Calculated properties

| Compound | Space group | Functional | Remark | net magnetization [μ_B/atom] | measured |
|---|---|---|---|---|---|
| IrCa3O5 | #62 | r2SCAN meta-GGA | - | 0.00 | - |
| AlSr2SbO5 | #19 | r2SCAN meta-GGA | - | 0.00 | - |
| V4Mn5Mg7O16 | #160 | r2SCAN+U | - | 0.00 | - |
| Sc2Sn | P4/nmm | r2SCAN meta-GGA | - | 0.00 | - |
| NbIn2O3 | #191 | r2SCAN meta-GGA | - | 0.00 | - |
| Ge2TaO6 | #148 | r2SCAN meta-GGA | - | 0.00 | - |
| Fe3Al (triiron aluminide) | #221 | r2SCAN meta-GGA | - | 1.89 | Fe3Al (Fm-3m): saturation moment per atom = 1.3 μB |
| GaGe3Sb | #74 | r2SCAN+rVV10 | - | 0.00 | - |
| CoFe2WP2 | #31 | revTPSS | - | 0.25 | - |
| Fe3Mn2Ge | #194 | r2SCAN meta-GGA | the magnetic order is undecided | 2.40 | - |
| Al2Fe3 | #79 | DFT (PBEsol) | - | 1.09 | - |
| Mg2Nb3W5 | Cmme | r2SCAN meta-GGA | - | 0.00 | - |
| Cu5Te2F | #150 | r2SCAN+rVV10 | - | 0.00 | - |
| ordered Rb0.5K0.5AgNO3F | #44 | r2SCAN meta-GGA | - | 0.00 | - |
| Hg5Ag2Tl4Te8 | #2 | r2SCAN+rVV10 | - | 0.00 | - |
| PbPd5Co2SeS | #107 | r2SCAN meta-GGA | - | 0.29 | - |
| Fe4CoBe2Si | I4/mcm | r2SCAN meta-GGA | - | 1.42 | - |
| Fe12BiO19 | #63 | r2SCAN+U | - | 0.59 | - |
| Sn2SrO5 | #15 | r2SCAN meta-GGA | - | 0.00 | - |
| AlInMnCrTi4 | #123 | r2SCAN meta-GGA | - | 0.02 | - |
| Rh2Mn2S5 | #60 | r2SCAN+rVV10 | - | 0.00 | - |
| PmPb3NaO5 | #2 | r2SCAN meta-GGA | 4f moments left out | 0.00 | - |
| Ti2Zn3Si | C2/m | r2SCAN meta-GGA | the magnetic order is undecided | 0.00 | - |
| AlMoO3 | R-3 | r2SCAN meta-GGA | - | 0.00 | - |
| WRuO4N | #9 | r2SCAN+rVV10 | - | 0.00 | - |
| FeIn2Se4 (iron indium selenide) | #121 | r2SCAN+rVV10 | - | 0.00 | - |
| Ga3SbAs2 | C2221 | r2SCAN+rVV10 | - | 0.00 | - |
| Nb2ThCaO8 | #5 | r2SCAN meta-GGA | - | 0.00 | - |
| CsSrI3 (cesium strontium iodide) | #63 | r2SCAN meta-GGA | - | 0.00 | - |
| MAX-phase GaCr2N | - | DFT (PBEsol) | - | 0.00 | - |
| Cu3Si3B2 | #1 | r2SCAN meta-GGA | - | 0.00 | - |
| Be3Ru | #221 | r2SCAN meta-GGA | - | 0.00 | - |